According to PBE0-D3(BJ) on r²SCAN+rVV10 geometries, the reaction Sr-O + NH3 → Sr-NH2 + H-O of one molecule with one Sr-O bond in a-SrTiO3 (at one 2.79 Å bond picked as typical, with the attacked Sr bonded to 8 O, and the leaving O to 3 Ti and 2 Sr at angles of 75°, 83°, 88° and 161° to the bond) (remark: barely checked against measurements; a learned potential made the glass; other bonds change too; probably about 0.2 eV too low, to judge by coupled cluster on molecules; the search is unsure in glasses with a metal; the attacked bond doesn't fully break) has a transition-state energy (relative to the free gas and the empty glass) of 1.56 eV and an activation barrier (from the molecule's lowest state beside the bond) of 0.53 eV.
According to r²SCAN molecular dynamics, one impact of a neutral 15 eV Ar atom on adsorbate-free amorphous Al2O3 (normal incidence, aimed 0.1 Å from the highest Al atom, along a line passing 0.10 Å from Al 0.5 Å below the top and 1.69 Å from O at the top, slab at 0 K) (remark: not checked against measurements; the total energy wasn't well conserved; one trajectory, not a mean; a learned potential made the glass) has a kinetic energy of the reflected Ar of 1.21 eV and a share of its energy that the reflected Ar keeps of 8.1 %.
At the RPBE//rev-vdW-DF2 level, Al(CH3)3 adsorbed on the Al/Ni-terminated (110) surface of NiAl precovered with 3.0 Me-amd per nm² (1.64 nm² cell, Me-amd: N,N'-dimethylacetamidinate) (remark: the same calculation in rev-vdW-DF2 missed its lab check on clean surfaces; the clean surface's cell may differ in width; it binds differently on the clean surface) shows a change in adsorption energy from the clean surface (positive if weaker) of 0.28 eV.
At the rev-vdW-DF2 level, HCOOH* → CHOH* + O* on acac-precovered Rh(111) (1.3 acac/nm²) (1.57 nm² cell, acac: acetylacetonate) (remark: this method missed its lab check on clean surfaces' barriers; the barrier may be too high, as the path starts above the reactants' lowest state) shows an activation barrier from the adsorbed reactant of 1.03 eV and a reverse activation barrier from the separately adsorbed products of 1.03 eV.
At the optB88-vdW//rev-vdW-DF2 level, Al(acac)(CH3)2 adsorbed on Al/Cu-terminated η2-CuAl(001) (axes b < c < a) (acac: acetylacetonate) (remark: the same calculation in rev-vdW-DF2 missed its lab check on binding energies) shows a harmonic free energy of adsorption at 10 Pa (200 °C) of -0.84 eV, a harmonic free energy of adsorption at 10 Pa (300 °C) of -0.50 eV and a harmonic free energy of adsorption at 10 Pa (400 °C) of -0.17 eV.
According to rev-vdW-DF2, SiH2I adsorbed on Ni/Si-terminated NiSi(111) precovered with 1.9 Me-amd per nm² (1.54 nm² cell, Me-amd: N,N'-dimethylacetamidinate) (remark: the layer rearranges into a higher form than its reference, and a lower one may exist; the search may have missed a lower arrangement of the layer) has a net Bader charge on the adsorbate of -0.31 e, a work function change on adsorption of 0.34 eV and a highest harmonic wavenumber of the adsorbate of 2132 cm-1.
At the transition-state theory on ωB97M-V//r²SCAN+rVV10 level, the reaction NH3(g) → NH2* + H* (dissociative adsorption) at the two atoms of one dimer (bare C and bare C) on otherwise H-saturated diamond(001)-2×1 slab (1.01 nm² surface cell) (remark: r2SCAN+rVV10 missed its lab check on barriers) shows a log10 of the rate of crossing the barrier in s⁻¹ (from the gas at 1 Torr, per free site, 700 °C) of 0.2, a log10 of the rate of crossing the barrier in s⁻¹ (from the gas at 1 Torr, per free site, 900 °C) of 0.7 and a log10 of the rate of crossing the barrier in s⁻¹ (from the gas at 1 Torr, per free site, 1100 °C) of 1.0.
At the DD-RSH-CAM level, tin incorporated on the zinc sublattice in ordered ZnSe0.25S0.75 (P-43m, cubic) (atomically ordered alloy) shows a distance from the Sn atom to its nearest neighbour, S (charge +2) of 2.40 Å, a displacement of the Sn atom from the lattice site (charge +2) of 0.05 Å, a distance from the Sn atom to its nearest neighbour, S (charge +1) of 2.56 Å, a displacement of the Sn atom from the lattice site (charge +1) of 0.14 Å, a distance from the Sn atom to its nearest neighbour, S (charge 0) of 2.64 Å and a displacement of the Sn atom from the lattice site (charge 0) of 0.59 Å.
According to ωB97M-V//ωB97X-D3(BJ), the reactant adduct in the vapor-phase ligand-exchange step YCl3 + Zn(C2H5)2 → Y(C2H5)Cl2 + Zn(C2H5)Cl (multiplicity: singlet) (remark: not checked against measurements) has an enthalpy at 298 K relative to the separated reactants of -109.4 kJ/mol.
According to PBEsol on r²SCAN geometries, the tellurium recoil atom in antimony tritelluride (tetradymite structure, recoil atom with 6 Sb bonds, 140-atom supercell at 0 K, r2SCAN+rVV10 equilibrium lattice, kicked along [0.09 0.91 -1 -0.23], 41° off the nearest bond, line of flight 0.9 Å from the Te atom 4.3 Å ahead, one trajectory, recoil energy 17.2 eV) (remark: not checked against measurements) has a potential energy over the perfect crystal's (at the trajectory's highest frame) of 11.72 eV.
According to PBEsol, polar orthorhombic (Pca21) Hf0.5Zr0.5O2 with Ba on 6.25% of the cation sites and compensating vacancies on 3.12% of the O sites (clamped to the polar phase's (111) plane at +2% biaxial strain, in its own lowest orientation, one quasi-random Hf15Zr15Ba2O62 cell) (remark: not checked against measurements; the best-oriented polar phase is strongly distorted) has a shortest edge of the pseudocubic cell of 5.080 Å, a middle edge of the pseudocubic cell of 5.153 Å and a longest edge of the pseudocubic cell of 5.277 Å.
At the PBEsol level, Al_3/RuAl(110) (clean surface) (lowest-energy flat-lying configuration) shows a shortest Al-Al distance within the cluster of 3.05 Å, a shortest distance to a surface Ru atom of 2.37 Å, a net Bader charge on the cluster of 3.00 e, a net Hirshfeld spin moment on the cluster of 0.0 μB and an adhesion energy against the free cluster frozen in this shape (positive if bound) of 10.61 eV.
At the r2SCAN level, an O atom (bonded to 2 Ga and 1 Zn; 2.66 Å from the defect) at an O vacancy with one H 2.2 Å away (charge -1; as H on metal; the missing O was bonded to 2 In and 1 Zn; the metals nearest to the vacant site are Zn at 1.7 Å, In at 2.0 Å, In at 2.4 Å, Zn at 2.9 Å and Ga at 3.5 Å) in amorphous InGaZnO_x (In/Ga/Zn molar ratio 2/1/2) (remark: not checked against measurements; a learned potential made the glass; metals trap two of the electrons, and in HSE06 such forms are almost never as stable as charge +1; without the cell's charged background, about 0.2 eV higher per unit of positive charge; with the core hole its sign may differ) shows an initial-state O 1s binding-energy shift (relative to its element's mean in the defect-free film) of 0.69 eV and an initial-state O 1s binding-energy shift (relative to the same atom without the defect) of 0.39 eV.
At the r2SCAN level, an O atom (bonded to 2 In and 1 Ga; 3.46 Å from the defect) at interstitial H (charge -1; as a hydroxyl; nearest metals Ga at 2.4 Å, Ga at 2.6 Å, In at 2.6 Å, Ga at 2.7 Å and In at 3.0 Å) in In-Ga-O in the amorphous phase (In:Ga at. ratio 1:2) (remark: such values missed their lab check; a learned potential made the glass; metals trap two of the electrons, and in HSE06 such forms are almost never as stable as charge +1) shows a quadrupole coupling C_Q of ¹⁷O of 4.54 MHz and a field-gradient asymmetry η of 0.13.
At the r²SCAN on r²SCAN+rVV10 geometries level, an N atom (bonded to N and C, and to 2 Co of the surface) of intact adsorbed benzotriazole on bare Co(0001) slab (θ = 1.19 nm⁻²) shows a Bader charge of N (ground state) of -0.74 e, a Bader charge of N (with the core hole, counting its charge) of -0.87 e and an adsorbate's gain of Bader electrons with the core hole (which overstates the charge transfer) of 0.90.
According to RPBE//r²SCAN+rVV10, the etch step Br(g) → Br (on the site's own Ge), with none of the surface's bonds parted (the first reaction of Br• near the Ge-Ge dimer bond of (*Ge)2(*GeCl)GeCl) on Ge(100)-(2×1) surface with every surface dimer terminated by one Cl per atom (1.28 nm² surface cell) (remark: r2SCAN+rVV10 missed its lab check on barriers; a barrierless path may exist; another bond may react more easily; its electronic state is in doubt; semilocal DFT tends to lower or remove radicals' barriers; the etchant has already bound at the start; the saddle may be that of another motion) has an activation barrier (from the start of the path) of 0.06 eV.
At the HSE06 level, a germanium vacancy (V_Ge) near the interface of SiO2 with (110)-oriented Si0.75Ge0.25 biaxially strained to match silicon (2.6 Å inside the Si0.75Ge0.25 layer from interface no. 2, 4-fold Si coordination) (remark: one site in one model) shows a net spin moment (charge state -2) of 0.00 μB and a shortest distance across the vacancy, Si-Si (charge state -2) of 2.52 Å.
At the HSE06 level, a pair made of titanium incorporated on the aluminum sublattice and hafnium incorporated on the aluminum sublattice in wurtzite aluminium nitride (charge -1, spin 3/2, about C1 symmetry, nucleus: N with 4 Al at 1.87 to 1.92 Å, 3.53 Å from the atom with the most spin) (remark: the ground state is unsure) shows a net p spin on the atom (in its PAW sphere) of 0.014 electrons.
At the r²SCAN with half a core hole level, an O atom (neighbours Ga at 1.85 Å (which has 5 O), Ga at 1.95 Å (6 O), In at 2.16 Å (5 O)) in amorphous InGaZnO_x (In/Ga/Zn molar ratio 3/1/1) (quenched, defect-free, sample ID 8, 1 eV broadening applied, energy calibrant: measured ZnO peak) (remark: not checked against measurements; a learned potential made the glass) shows a peak cross-section of the O K-edge absorption (1st of 4 peaks) of 1.09 Mb, a peak cross-section of the O K-edge absorption (2nd of 4 peaks) of 0.94 Mb, a peak cross-section of the O K-edge absorption (3rd of 4 peaks) of 0.77 Mb and a peak cross-section of the O K-edge absorption (4th of 4 peaks) of 0.83 Mb.
According to RPBE//r²SCAN+rVV10, the ligand transfer F* + TiCl4 → Cl* + TiFCl3, which hands Cl to a top Ga atom (originally bonded to 3 N and 3 F) on GaN(0001), with three F for every four top Ga atoms (1.40 nm² cell) (remark: not checked against measurements; the polar slab has an unscreened field) has an energy of the most strongly bound state found (relative to the separated reactants) of -1.29 eV.
According to r²SCAN+rVV10, the reaction Si-O + H2 → Si-H + H-O of one molecule with one Si-O bond in densified form of amorphous SiO2 (at a representative 1.63 Å Si–O bond, attacked Si coordinated by 4 O, leaving O by 2 Si, Si–O–Si angle 131°, before adsorption of the molecule) (remark: the glass is a bond-switching model) has a Bader charge of the attacked Si of 3.26 e and a Bader charge of the leaving O of -1.63 e.
According to PBEsol on r²SCAN+rVV10 geometries, anatase-structured TiO2–HfO2 ordered as a (100) superlattice ((3,1) stacking, relaxed at σ = 0, space group P21/m, referred to ideal anatase axes) (remark: not checked against measurements) has a mean Born effective charge of O along a of -3.13 e, a mean Born effective charge of O along b of -3.02 e and a mean Born effective charge of O along c of -2.73 e.
According to ωB97X-D3(BJ), the gas-phase protolysis RuCp2 + PH3 → Ru(PH2)Cp + CpH has an activation entropy at 298 K and 1 bar (from separated reactants, singlet path) of -134.8 J/(mol K) and a zero-point contribution to the activation enthalpy (from separated reactants, singlet path) of -1.5 kJ/mol.
At the rev-vdW-DF2 level, atomic Cl adsorbed on Si-terminated NiSi2(111) precovered with 5.2 CH2CHCH2 per nm² (1.15 nm² cell) (remark: the surface itself rearranges; the layer has a lower arrangement that the search missed; the search may have missed a lower arrangement of the layer) shows a net Bader charge on the adsorbate of -0.74 e, a work function change on adsorption of 0.15 eV and a highest harmonic wavenumber of the adsorbate of 275 cm-1.
According to optB88-vdW//rev-vdW-DF2, the surface reaction CoCl2(ads) → CoCl(ads) + Cl(ads) on Co/Si-terminated CoSi(100) initially covered with 15.4 H adatoms per nm² (surface cell area 1.17 nm²) (remark: this method puts whole depositions too far uphill; the program warned about an electronic state) has a reaction energy (each species adsorbed separately) of 0.27 eV.
According to HSE06, a pair made of nitrogen incorporated on the oxygen sublattice and aluminum incorporated on the silicon sublattice in zirconium orthosilicate (I4_1/amd, tetragonal) (charge +3, spin 1/2, about C1 symmetry, nucleus: Si with 4 O at 1.62 to 1.64 Å, 3.04 Å from the atom with the most spin) (remark: the isotropic part lacks core polarization) has a principal ²⁹Si hyperfine value (smallest in size) of 0.47 MHz, a principal ²⁹Si hyperfine value (middle in size) of 0.50 MHz and a principal ²⁹Si hyperfine value (largest in size) of -0.92 MHz.
According to HSE06, calcium incorporated on the yttrium sublattice in orthorhombic yttrium trifluoride (Pnma, orthorhombic) (remark: a lower state may be missing; not checked against measurements) has a zero phonon line (electron capture at charge 0) of 9.18 eV, a relaxation energy (electron capture at charge 0) of 3.01 eV, a mean phonon energy (electron capture at charge 0) of 58 meV, a lower bound on the Huang Rhys factor (electron capture at charge 0) of 52.1, a classical barrier to nonradiative capture (electron capture at charge 0) of 3.16 eV and an emission peak if radiative (electron capture at charge 0) of 6.17 eV.
At the r²SCAN+rVV10 level, the removal of one surface atom as SiF2(g) on HF-covered Si(111):H (one H atop each top-layer Si atom, 5.2 adsorbed HF per nm²) (1.15 nm² surface cell) (remark: not checked against measurements; a rebuilt layer, which a real surface needn't reach; an upper bound) shows a removal energy (at the easiest site found, with any ligands taken from the surface) of 2.14 eV.
At the RPBE level, a single adsorbed cobalt atom on (111)-oriented silver strained 1.5% in biaxial tension (remark: not checked against measurements) shows a hopping diffusion barrier in the easiest direction of 0.045 eV.
According to LAK on r²SCAN geometries, a Zn atom (bonded to 4 O; 3.52 Å from the defect) at an O vacancy (charge 0; the missing O was bonded to 3 In and 1 Zn; nearest metals Zn at 1.7 Å, In at 2.0 Å, In at 2.2 Å, In at 2.8 Å and Zn at 3.0 Å) in amorphous InGaZnO_x (In/Ga/Zn molar ratio 5/1/3) (remark: such values missed their lab check; a learned potential made the glass; it may ionize in a larger cell) has a quadrupole coupling C_Q of ⁶⁷Zn of 27.1 MHz.
According to PBEsol, a single Mo adatom at a B step (with a triangular microfacet) of Mg(0001) (remark: the same calculation in r2SCAN+rVV10 missed its lab check on metal adatoms; the adatom is metastable, as it's lower once it enters or rearranges the surface; functionals disagree on its spin) has an adsorption energy at the step's foot, from the free atom (negative if bound) of -3.059 eV.
According to ωB97M-V//r²SCAN+rVV10, the reaction In(CH3CN)* + CH3CN(g) → In(CH3CN)2* at a top In atom (originally bonded to 6 F) on (01-12) surface of InF3 (1.17 nm² surface cell) (remark: not checked against measurements; a state may be metastable) has a reaction energy of the ligand's uptake of 0.00 eV.